Calculated properties

* silicon nitride, lattice Si atom given an initial recoil energy, β-Si3N4 lattice, 4 N nearest neighbours, 182-atom supercell, 0 K, displacement direction [-0.54 0.06 0.49 -1], 34° from the closest bond direction, line passing 0.3 Å from the Si atom 3.0 Å ahead, one trajectory after a 97.2 eV kick: r2SCAN molecular dynamics potential energy increase ΔU with respect to the ideal lattice after 36.7 fs 58.79 eV, potential energy increase ΔU with respect to the ideal lattice after 55.52 fs 70.54 eV, potential energy increase ΔU with respect to the ideal lattice after 82.2 fs 65.48 eV, potential energy increase ΔU with respect to the ideal lattice after 123.4 fs 55.44 eV, potential energy increase ΔU with respect to the ideal lattice after 184.29 fs 48.58 eV, potential energy increase ΔU with respect to the ideal lattice after 275.06 fs 41.43 eV
* gallium(III) nitride (P6_3mc, No. 186), lattice Ga atom given an initial recoil energy, wurtzite phase, primary knock-on atom with 4 N nearest neighbors, 192-atom simulation cell, T = 0 K, initial velocity along [0.91 -0.22 -0.69 -1], 48° from the vector to a nearest neighbor, aimed 0.9 Å wide of the N atom 4.5 Å ahead, one 29.7 eV recoil event: DFT (r2SCAN) (remark: not checked against measurements) trajectory maximum of E_pot − E_pot(perfect crystal) 23.09 eV